DFT results

Crystal  System  Theory  Remark  Segregation energy relative to the equivalent site in bulk RuAl (negative if bound), most stable site [eV]
Ni substituting for Ru at the Σ9 (221)[1-10] symmetric tilt grain boundary in CsCl-type RuAl  1.25 solute atoms per nm²  r2SCAN  not checked against measurements; the solute's site lies off the boundary plane  0.01